According to HSE06, Zn₅CdS₄Te₂ [Cm] has an energy of mixing from Zn3S2Te and Cd3S2Te in the Imm2 structure of 12.78 meV/atom.